Computed values

r2SCAN gives VCrCo (P4/nmm) a net moment of 0.00 μB per atom.
r2SCAN gives Sr3RhTi2O9 (P4/mmm) an energy of formation of -2.91 eV per atom.